DFT results

1. Σ41 (540)[001] symmetric tilt grain boundary in CsCl-type RhAl: r2SCAN meta-GGA (remark: a lower structure may exist) min. Al-Al interatomic distance, d_min 2.52 Å, nearest-neighbour Al–Rh spacing (minimum) 2.43 Å, min. Rh-Rh interatomic distance, d_min 2.66 Å